DFT results

Within r2SCAN+rVV10, non-polar orthorhombic HfO2 (space group Pbcn) (at zero stress) is found to have a CN_eff(Hf) of 5.9, a mean Hf bond length of 2.081 Å, a CN_eff(O) of 2.9 and a mean O bond length of 2.081 Å.